At the DFT-r2SCAN level, CaMgHf₂O₆ [P4₂/nmc] shows a ρ of 7.15 g/cm³, an energy above the lowest-energy combination of other phases of 39 meV/atom and a cohesive energy of 6.88 eV atom⁻¹.

At the DFT-r2SCAN level, Co3IrPd4 [P-3m1] shows a heat of formation of 0.02 eV atom⁻¹.

According to r2SCAN+rVV10, RbNaSr₂Ir₆Si₆ [P4mm] has a ρ of 8.49 g/cm³, an energy above the lowest-energy combination of other phases of 34 meV/atom, a cohesive energy of 5.78 eV atom⁻¹ and an electronic DOS g(EF) of 0.24 per eV per atom.

According to DFT-r2SCAN, Mg2PtO4 [I-42d] has a ρ of 6.60 g/cm³, an energy above the lowest-energy combination of other phases of -27 meV/atom and a cohesive energy of 4.93 eV atom⁻¹.